First-principles data

* ZrAl3-type InPd₃ (space group I4/mmm): r2SCAN+SOC volume 16.0 Å³/atom
* trigonal HgB₂Si₈N₈ (space group P-3m1): rVV10 volume 19.5 Å³/atom
* BaLa3Zn2 (space group P4mm): DFT-PBEsol volume 30.9 Å³/atom
* Ca5MgS6 (space group C2/m): SevenNet-0 (machine-learned potential) volume 22.5 Å³/atom